First-principles data

Q: What does B2GP-PLYP-D3(BJ)//ωB97X-D3(BJ) give for gaseous nBu (name: butyl radical) (remark: the ion is at best metastable)?
A: The adiabatic electron affinity (AEA) is -0.11 eV.